{"formula": "PdIrO4", "sg": "P2/m", "xc": "DFT-r2SCAN", "bulk modulus [GPa]": 198}
{"formula": "Sr7Bi2S10", "sg": "C2", "case": "neutral V_S", "xc": "r²SCAN+rVV10", "change of the net moment by a vacancy [μB]": 0.00}
{"formula": "Cs2W3O8F4", "sg": "C2", "xc": "DFT-HSE06", "theoretical band gap [eV]": 4.2}
{"formula": "Cs2Ni3C14Te4", "sg": "P6/m", "xc": "DFT-r2SCAN", "formation energy [eV/atom]": -0.2}
{"formula": "HfCuSb2", "sg": "I-42d", "xc": "HSE06+D3", "net magnetic moment [μB/atom]": 0.0}
{"formula": "Na9O3(PO4)", "sg": "P-4m2", "xc": "DFT-PBEsol", "net magnetic moment [μB/atom]": 0.0}
{"formula": "CaCo7F16", "sg": "I422", "xc": "r²SCAN+U", "density [g/cm³]": 4.86, "energy above competing phases [meV/atom]": 48}
{"formula": "FeSi", "sg": "Pm-3m", "case": "(110) surface, no spin", "xc": "DFT-PBEsol", "surface energy [J/m2]": 2.0}
{"formula": "Y3AsTe3", "sg": "I4_132", "xc": "the study of doping limits (r²SCAN+rVV10, against HSE06's band edges)", "p-type doping limit above the valence-band top [eV]": 0.21, "n-type doping limit below the conduction-band bottom [eV]": -1.14}
{"formula": "BaSiP2", "sg": "C2/c", "xc": "DFT-r2SCAN", "shear modulus [GPa]": 34, "Young's modulus [GPa]": 84}
{"formula": "Ir2BiSb5", "sg": "C2/m", "xc": "r²SCAN+rVV10", "density [g/cm³]": 9.74, "energy above competing phases [meV/atom]": 34, "cohesive energy [eV/atom]": 4.29}
{"formula": "Hf2NbC2N", "sg": "Immm", "xc": "DFT-r2SCAN", "net magnetic moment [μB/atom]": 0.0}
{"formula": "Cs3CaSn2Br9", "sg": "Ima2", "xc": "r²SCAN+rVV10", "formation energy [eV/atom]": -1.7}
{"formula": "KYMnO4", "sg": "Pbcm", "xc": "DFT-HSE06", "theoretical band gap [eV]": 1.6}
{"formula": "(10-4)-oriented Cu6Ga6Te5Se7 surface", "sg": "P1", "xc": "r²SCAN+rVV10", "surface energy [J/m2]": 0.6}
{"formula": "Li4Al3Sb2Te2I3", "sg": "I-4m2", "xc": "r²SCAN+rVV10", "net magnetic moment [μB/atom]": 0.0}